Computed values

According to r²SCAN, tetragonal K3Mg2RbSb2 (P4mm, No. 99) has a formation energy of -0.52 eV atom⁻¹.
According to r²SCAN, cubic Co2FeTi (Fm-3m, No. 225) has a formation energy of -0.31 eV atom⁻¹.
In experiments on CoTe (NiAs type, P63/mmc), the formation enthalpy is -37.6 kJ/mol (298 K). At the r2SCAN+rVV10 level, cubic CoTe (F-43m, No. 216) shows a formation energy of 0.05 eV atom⁻¹.
At the r²SCAN level, orthorhombic CoGeMn shows a formation energy of -0.22 eV atom⁻¹.
According to r²SCAN, tetragonal IrRh8Ru2V (P4/mmm, No. 123) has a formation energy of -0.16 eV atom⁻¹.
According to r²SCAN, trigonal N21Nb15Si4 (P3m1, No. 156) has a formation energy of -1.26 eV atom⁻¹.
According to r2SCAN+rVV10, zinc blende CGe has a formation energy of 0.34 eV atom⁻¹.
At the r2SCAN+rVV10 level, CsGaSb2 (Pna21) shows a formation energy of -0.45 eV atom⁻¹.
According to r²SCAN, monoclinic AsPt6S11 (P2/m, No. 10) has a formation energy of -0.41 eV atom⁻¹.
At the r2SCAN+U level, VO2F (Cc) shows a formation energy of -2.47 eV atom⁻¹.
At the r2SCAN+rVV10 level, orthorhombic AgKS (Cmcm, No. 63) shows a formation energy of -0.72 eV atom⁻¹.
At the r²SCAN level, ScTi2B6 (P6/mmm) shows a formation energy of -1.04 eV atom⁻¹.
According to r²SCAN, orthorhombic AsCa2HgP (Cmc21, No. 36) has a formation energy of -1.00 eV atom⁻¹.
According to r2SCAN+rVV10, trigonal Mg5Pt5Sb (P3m1, No. 156) has a formation energy of -0.79 eV atom⁻¹.
As measured, O3SrTi (Pm-3m) has a formation enthalpy of -400.9 kcal/mol (298 K). At the r²SCAN level, tetragonal O3SrTi (I4/mcm, No. 140) shows a formation energy of -3.45 eV atom⁻¹.
At the r²SCAN level, tetragonal GaMoO6Ta (P42nm, No. 102) shows a formation energy of -2.39 eV atom⁻¹.
At the r²SCAN level, SrCa3Al3Si5 (Pmm2) shows a formation energy of -0.42 eV atom⁻¹.
At the r2SCAN+rVV10 level, tetragonal Bi2Hf2IrRh (P-4m2, No. 115) shows a formation energy of -0.72 eV atom⁻¹.
Measurements on P4O10 (hexagonal, R3c) find a formation enthalpy of -2984 kJ/mol, or -2.2091 eV/atom (single crystal, 298.15 K, relative to white phosphorus). At the r²SCAN level, P2O5 (P4122) shows a formation energy of -2.00 eV atom⁻¹.
According to r²SCAN, orthorhombic AlGaO5Ti (Amm2, No. 38) has a formation energy of -2.89 eV atom⁻¹.
At the r2SCAN+rVV10 level, GeTe2 (Pna21) (no spin) shows a formation energy of 0.00 eV atom⁻¹.
According to r²SCAN, hexagonal B8Sc3V (P6/mmm, No. 191) has a formation energy of -0.88 eV atom⁻¹.
When Lu2O3 (Ia-3) is measured, the formation enthalpy is -1880 kJ/mol. At the PBE0 level, Lu2O3 (C2/m) shows a formation energy of -3.59 eV atom⁻¹.
According to r²SCAN, trigonal BaIr2P2 (P3221, No. 154) has a formation energy of -0.98 eV atom⁻¹.